compound; space group; case; functional; remark; result
rutile titania; No. 136; vanadium diffusing interstitially, q=+5; hybrid DFT (HSE06); In r2SCAN a form with the displaced host atom further from the guest, or the host further rearranged, lies up to 0.3 eV below the lowest compact form; migration barrier height along [0 0 1] 0.32 eV
monoclinic hafnia; -; S diffusing interstitially, q=+2; DFT (r2SCAN); this method missed its lab check; (1 0 0) in-plane migration barrier 2.49 eV
ZnS; -; Ag migration by the interstitial mechanism, zinc-blende, charge +1; DFT (r2SCAN); this method missed its lab check; activation energy for 3D migration 0.27 eV
Fe11 Si5; No. 221; Fe diffusion via vacancies, path: the easiest; r2SCAN on a learned potential's paths; -; activation energy for migration 0.71 eV